Calculated properties

r²SCAN+rVV10 gives a 6-atom Al cluster on the bare GaN(10$\bar{1}$0) surface (adsorption only, no surface reaction) (remark: this method missed its lab check; a larger cell may hold a lower, longer shape; the flat form isn't level) an energy of the heaped or upright form less the flat-lying form of 0.84 eV. RPBE//rev-vdW-DF2 gives the reaction CH2OH* → CHOH* + H* on Si-terminated Mo5Si3(110) (remark: not checked against measurements) a surface reaction energy ΔE, each adsorbate in its own cell of 0.09 eV. HSE06 on r²SCAN geometries gives an H atom (of a hydroxyl; nearest O at 0.995 and 1.66 Å; its O has Ga at 1.84 Å (which has 5 O), Zn at 2.00 Å (5 O)) at interstitial H (charge -1; as a hydroxyl; nearest metals Zn at 2.3 Å, Ga at 2.5 Å, Zn at 2.8 Å, Ga at 2.9 Å and Ga at 3.2 Å) in InGaZnO$_{4}$ (amorphous) (remark: such values missed their lab check, which had only other elements; a learned potential made the glass; it may ionize in a larger cell; metals trap two of the electrons, and in HSE06 such forms are almost never as stable as charge +1; includes a lasting rearrangement of the glass) a ²H NMR quadrupolar coupling parameter C_Q of 0.208 MHz and a η$_{Q}$ of 0.09. PBEsol predicts that Pd on Cu's site at the 1/2⟨110⟩ edge dislocation in Cu in Fm-3m (Burgers vector 1/2⟨110⟩, line along ⟨112⟩, glide plane (111), one defect per 8.7 Å of line) has a shortest interatomic distance to Pd in the bulk crystal of 2.56 Å and a q_Löwdin(Pd), bulk of -0.21 e. ωB97M-V//ωB97X-D3(BJ) gives gaseous Si(NH2)(NMe2)2 (name: amidobis(dimethylamido)silicon) a cation energy change on optimisation from the neutral molecule's geometry of -1.37 eV and an anion relaxation energy (E$_{relaxed}$ − E$_{neutral}$ geometry) of -0.86 eV. r²SCAN-D4//ωB97X-D3(BJ) predicts that gaseous HfCl3(OCH2CF3) (name: trichloro(2,2,2-trifluoroethoxo)hafnium) (remark: not checked against measurements) has a vertical ionization energy of 10.73 eV, an IP_ad (cation rearranges during geometry optimization) of 10.42 eV, an EA (vertical) of 0.21 eV, an electron affinity (adiabatic) of 0.93 eV and an E(neutral) − E(anion) at the anion's equilibrium geometry of 2.49 eV. ωB97M-V/SMD//B3LYP-D4 gives OH⁻-mediated Ge–Si bond scission in the SiGe model cluster Ge(GeH$_{3}$)(SiH$_{3}$)(OH)-SiH$_{3}$ in water (3 extra explicit H2O, [etchant] = 1 M, associative pathway) (remark: this method missed its lab check) an electronic complexation energy (reactant complex minus separated reactants) of -52.8 kJ mol⁻¹, an electronic energy of TS1 (Ge–O bond formation and H transfer) relative to the separated reactants of -29.6 kJ mol⁻¹, an electronic energy change from the separated reactants to the first intermediate (adduct) of -38.3 kJ mol⁻¹, an electronic energy of the post-cleavage intermediate Int2 (new ligand on the central atom) relative to the separated-reactant asymptote of 9.2 kJ mol⁻¹, an electronic energy ΔE of the third TS (transfer of H) measured from the isolated reactants of 36.1 kJ mol⁻¹ and an electronic energy ΔE of the product complex referenced to the free reactants of -55.0 kJ mol⁻¹. PBEsol (partly with r²SCAN force constants) + T-matrix and Boltzmann transport predicts that Zn on Ga's site in zinc-blende GaSb in F-43m (charge -1, no free-carrier scattering, 1e20 defects/cm³) (remark: the same calculation in r2SCAN missed its lab check on dopants that give free carriers; the defect's scattering is probably a little low; the host's gap nearly or wholly closes in this functional) has a phonon thermal conductivity k$_{ph}$ at 300 K for a Casimir length of 20 nm of 3.93 W/(m K), a phonon thermal conductivity k$_{ph}$ at 300 K for a Casimir length of 100 nm of 8.76 W/(m K) and a phonon thermal conductivity k$_{ph}$ at 300 K for a Casimir length of 1000 nm of 17.8 W/(m K).